* Sr3HfNb2O9 (P4/mmm), neutral O vacancy (site 2 of 4), 30-atom cell: AM05 density of states within about 0.4 eV of the Fermi level 0.212 states/eV per atom
* Sc3Zr3FeBi2 intermetallic (#189): HSE density of states within about 0.4 eV of the Fermi level 0.889 states/eV per atom
* HfMn4Ga intermetallic (#216): GGA-PBEsol density of states within about 0.4 eV of the Fermi level 1.268 states/eV per atom, spin polarisation near the Fermi level 14.89 %, largest spin moment on one atom 0.284 μB
* Mg4YCu (Cmmm), Ca substituting for Mg (site 6 of 6), 1 in 32: r²SCAN density of states within about 0.4 eV of the Fermi level 0.503 states/eV per atom
* Zr2TiGe2 (zirconium titanium germanide) (#127): r²SCAN density of states within about 0.4 eV of the Fermi level 0.799 states/eV per atom
* A15 V3Pd (Pm-3n), Ga substituting for Pd, 25% Ga: MS0 density of states within about 0.4 eV of the Fermi level 1.037 states/eV per atom
* Sc5TeSe5 (#2): optB88-vdW density of states within about 0.4 eV of the Fermi level 0.509 states/eV per atom
* L12 Fe3Ga (Pm-3m), Ti substituting for Ga, 25% Ti: OFR2 (remark: doubtful) density of states within about 0.4 eV of the Fermi level 0.694 states/eV per atom, spin polarisation near the Fermi level -44.69 %, net spin moment of the cell 26.52 μB, largest spin moment on one atom 2.324 μB
* Mg2FeGa3 (Cmcm): r²SCAN density of states within about 0.4 eV of the Fermi level 0.334 states/eV per atom, spin polarisation near the Fermi level -10.10 %, largest spin moment on one atom 2.471 μB
* MgY2Ag intermetallic (#225), copper-on-silver substitution, site fraction 1/8: GGA-PBEsol density of states within about 0.4 eV of the Fermi level 1.051 states/eV per atom
* Ti3Mo2Si3 (Amm2): HSE density of states within about 0.4 eV of the Fermi level 0.498 states/eV per atom
* Zr2PdSb3 (zirconium palladium antimonide) (#115), neutral palladium vacancy, supercell of 24 atoms: LDA density of states within about 0.4 eV of the Fermi level 0.548 states/eV per atom
* FeCoNi3Pt3 intermetallic (#12): HISS density of states within about 0.4 eV of the Fermi level 0.220 states/eV per atom, spin polarisation near the Fermi level -14.71 %, largest spin moment on one atom 3.650 μB
* PtPd12In3 intermetallic (#123), mercury-on-indium substitution (site 1 of 2), site fraction 1/6: r2SCAN+SOC density of states within about 0.4 eV of the Fermi level 0.891 states/eV per atom
* Al2Ti5CN2 (#166): HSE density of states within about 0.4 eV of the Fermi level 0.342 states/eV per atom
* MgZr6Bi2 intermetallic (#157): GGA-PBEsol density of states within about 0.4 eV of the Fermi level 0.826 states/eV per atom
* Ag6Cu intermetallic (#166): SOGGA density of states within about 0.4 eV of the Fermi level 0.267 states/eV per atom
* Sc8C2BiPb3 (#38): GGA-PBEsol (remark: doubtful: it relaxed to a cell whose proportions differ from the given one's by over 8%) density of states within about 0.4 eV of the Fermi level 0.512 states/eV per atom, energy of mixing from Sc4CPb2 and Sc4CBi2 in the I4/mmm structure -5.313 meV/atom
* Al5Ga3N7As (#8): HISS+SOC density of states within about 0.4 eV of the Fermi level 0.006 states/eV per atom
* D019 InTi3, lead-on-indium substitution, site fraction 1/6: r2SCAN+SOC density of states within about 0.4 eV of the Fermi level 1.079 states/eV per atom
* alpha-Ti (P63/mmc), Ga substituting for Ti, 5.56% Ga: LAK density of states within about 0.4 eV of the Fermi level 1.050 states/eV per atom
* HgIn4SeTe2 (#10): HSEsol density of states within about 0.4 eV of the Fermi level 0.322 states/eV per atom
* La2Rh4CuSn3 intermetallic (#115), neutral tin-on-rhodium antisite (site 3 of 3), supercell of 30 atoms: GGA-PBEsol density of states within about 0.4 eV of the Fermi level 0.543 states/eV per atom
* PtNiCuAl3 intermetallic (#156), cadmium-on-copper substitution, site fraction 1/6: MS-PBEl density of states within about 0.4 eV of the Fermi level 0.269 states/eV per atom
* Ti4MoAl3 (Cm), neutral Ti vacancy (next to 2 Al, 2 Mo and 8 Ti), 32-atom cell: vdW-DF2 density of states within about 0.4 eV of the Fermi level 0.964 states/eV per atom
* NbS2 (niobium sulfide), bismuth-on-niobium substitution in a sheet, site fraction 1/12: GGA-PBEsol density of states within about 0.4 eV of the Fermi level 0.395 states/eV per atom
* Hf3ZrS5Te3 (P3m1), neutral S interstitial, 48-atom cell: r2SCAN+D3(BJ)-ATM density of states within about 0.4 eV of the Fermi level 0.185 states/eV per atom
* MnBiO4 (Cmmm): GGA-PBEsol density of states within about 0.4 eV of the Fermi level 0.288 states/eV per atom, spin polarisation near the Fermi level 6.95 %, largest spin moment on one atom 2.560 μB
* ThSi2-type YSi2 (#141): GGA-PBEsol density of states within about 0.4 eV of the Fermi level 0.428 states/eV per atom
* Ti6NO2 (#162), neutral boron interstitial, supercell of 27 atoms: GGA-PBEsol density of states within about 0.4 eV of the Fermi level 0.556 states/eV per atom
* Nb3V3CoRh intermetallic (#146): MS0 density of states within about 0.4 eV of the Fermi level 0.950 states/eV per atom, energy of mixing from Nb6CoRh and V6CoRh in the Pm-3 structure 43.00 meV/atom
* Pd3Cd intermetallic (#194): optB86b-vdW density of states within about 0.4 eV of the Fermi level 0.881 states/eV per atom